DFT results

[PET-OMAD-S (machine-learned potential)] Ga3AlP2N2 (Cmm2): cell volume per atom = 15.2 Å^3/atom
[SG4] RuB (P-6m2), +2% biaxial strain in the (10-10) plane: cell volume per atom = 10.2 Å^3/atom
[PBEsol] Cu2GeS3 (Imm2), -1.2% uniaxial strain along [001]: cell volume per atom = 17.9 Å^3/atom
[r2SCAN] Pt2Te (P63/mmc): cell volume per atom = 19.6 Å^3/atom
[PET-OMAD-S (machine-learned potential)] ordered MgSe0.5Te0.5 (#160): cell volume per atom = 29.6 Å^3/atom
[PBEsol+U] CdMg2S2Se (#44): cell volume per atom = 24.3 Å^3/atom
[PET-OMAD-S (machine-learned potential)] TlInO2 (#166): cell volume per atom = 15.3 Å^3/atom
[MACE-MPA-0 (machine-learned potential)] Mg2Pb4S3Se3 (Cm): cell volume per atom = 25.5 Å^3/atom
[vdW-DF-C09] Al3NPAs (#44), uniaxial strain ∥ [010]: +1%: cell volume per atom = 17.5 Å^3/atom
[HSE06] BaSrBiAsO6 (#146): cell volume per atom = 14.0 Å^3/atom
[HSE06] MgLa2SiO6 (#87), (001) biaxial strain, ε = +2.4%: cell volume per atom = 11.3 Å^3/atom
[PBEsol] LaYO4 (P1): cell volume per atom = 13.9 Å^3/atom
[LDA] Sc2SbTe (#166): cell volume per atom = 23.8 Å^3/atom
[HSE06+D3] BeZnI2Br2 (C2): cell volume per atom = 35.3 Å^3/atom
[r2SCAN] LuSc3S3O4 (#38): cell volume per atom = 14.6 Å^3/atom
[HISS] K2PbSb2 (#72): cell volume per atom = 42.0 Å^3/atom
[HSE03] Hf2AlC MAX phase (#194): cell volume per atom = 16.6 Å^3/atom
[PBEsol] ordered Ga0.5Al0.5P (#156): cell volume per atom = 20.3 Å^3/atom
[PBEsol] CuHg2AlTeS3 (#1): cell volume per atom = 23.4 Å^3/atom
[PBEsol] TiMoPtAl5 (#25): cell volume per atom = 15.0 Å^3/atom
[r2SCAN] BaWO4 (barium tungstate) (#11): cell volume per atom = 14.9 Å^3/atom
[PBEsol] NbHf3C4 (#47): cell volume per atom = 11.9 Å^3/atom
[r2SCAN] Sc3SiTe2 (#12): cell volume per atom = 23.9 Å^3/atom
[PET-MAD-S 1.6 (machine-learned potential)] ordered Sc0.5Al0.5N (#156), uniaxial strain ∥ [11-20]: -0.75%: cell volume per atom = 12.3 Å^3/atom